Calculated properties

ZrCoAs (Pnma) was studied in r²SCAN, where its bulk modulus B_0 equals 169 GPa.
PrPt4B (P6/mmm) was studied in r²SCAN, where its bulk modulus B_0 equals 196 GPa.
Within r²SCAN, Y4CoAl (F-43m) is found to have a bulk modulus B_0 of 58 GPa.
Within r²SCAN, YTi2Ru3 (P4/mmm) is found to have a bulk modulus B_0 of 182 GPa.
Sc3Mg2Pd2 (C2/m) was studied in r²SCAN, where its bulk modulus B_0 equals 67 GPa.
Ta2Pt3Zn (P4/mmm) was studied in r²SCAN, where its bulk modulus B_0 equals 236 GPa.
Ba3TiMo2O9 (C2) was studied in r²SCAN+U, where its bulk modulus B_0 equals 170 GPa.
CaCu4Ge2 (R-3m) was studied in r²SCAN, where its bulk modulus B_0 equals 89 GPa.
Within r²SCAN+U, MnRh2O6 (P4_2/mnm) is found to have a bulk modulus B_0 of 248 GPa.
CaZnMnF6 (P-31c) was studied in r²SCAN+U, where its bulk modulus B_0 equals 86 GPa.
Within r²SCAN, CaAu6Zn (P4/mmm) is found to have a bulk modulus B_0 of 106 GPa.
Within r²SCAN, Ca2RuF8 (C2/m) is found to have a bulk modulus B_0 of 73 GPa.
IrCuGa3 (C2/m) was studied in r²SCAN, where its bulk modulus B_0 equals 131 GPa.
Within r²SCAN, SmPdSi (Pnma) is found to have a bulk modulus B_0 of 108 GPa.
Ta2FePd (P4/mmm) was studied in r²SCAN, where its bulk modulus B_0 equals 208 GPa.
Within r²SCAN, Sc2MnPt9 (P4/mmm) is found to have a bulk modulus B_0 of 220 GPa.
Ti2VFe (P4/mmm) was studied in r²SCAN, where its bulk modulus B_0 equals 147 GPa.
Within r²SCAN, Ca5As3F (I4/mcm) is found to have a bulk modulus B_0 of 50 GPa.
La4PdPt2 (C2/m) was studied in r²SCAN, where its bulk modulus B_0 equals 49 GPa.
Sc2CuAl3 (R-3m) was studied in r²SCAN, where its bulk modulus B_0 equals 101 GPa.
Within r²SCAN, TiMo3 (Fm-3m) is found to have a bulk modulus B_0 of 230 GPa.
Sc5TiAu4 (P4/mmm) was studied in r²SCAN, where its bulk modulus B_0 equals 101 GPa.
Sc2HfNi4Ge2Si2 (Immm) was studied in r²SCAN, where its bulk modulus B_0 equals 156 GPa.
Within r²SCAN, CuMg(SeO4)2 (P21/c) is found to have a bulk modulus B_0 of 59 GPa.
CoFeTi4S8 (P-1) was studied in r²SCAN, where its bulk modulus B_0 equals 75 GPa.
La2PdSi (Amm2) was studied in r²SCAN, where its bulk modulus B_0 equals 58 GPa.
Within r²SCAN, Zn2Sc2O5 (R3m) is found to have a bulk modulus B_0 of 161 GPa.
Ti3TaFe8 (R3m) was studied in r²SCAN, where its bulk modulus B_0 equals 159 GPa.
low-temperature V3O5 was studied in r²SCAN+U, where its bulk modulus B_0 equals 210 GPa. Experimentally, V3O5 (P2/c) has a bulk modulus of 269 GPa (single crystal, isothermal, linear PV fit, diamond anvil cell XRD).
Within r²SCAN+U, Sr3FeScO6 (R-3c) is found to have a bulk modulus B_0 of 118 GPa.
Within r²SCAN, La2Ru2GaSn (Cm) is found to have a bulk modulus B_0 of 73 GPa.
Within r²SCAN, Cu2ZnSiS4 (Pmn21) is found to have a bulk modulus B_0 of 87 GPa.